When Sc2Ru5GeB2 (P4/mbm) is calculated with r2SCAN, the unscreened plasma energy of the conduction electrons is 3.82 eV, the smallest principal Drude plasma energy ħω_p is 2.59 eV, the lowest plasmon excitation energy is 21.90 eV, the solar absorptance of an opaque sample is 47 %, the fraction of daylight transmitted by a 10-nm-thick film is 35 % and the spectral extent of optical hyperbolicity is 0.00 eV. When La4YTe5 (I4/m) is calculated with r2SCAN+rVV10, the unscreened plasma energy of the conduction electrons is 4.48 eV, the smallest principal Drude plasma energy ħω_p is 4.39 eV, the lowest plasmon excitation energy is 10.38 eV, the plasmonic figure of merit −ε′/ε″ at 633 nm is 0.08, the solar absorptance of an opaque sample is 50 % and the fraction of daylight transmitted by a 10-nm-thick film is 73 %.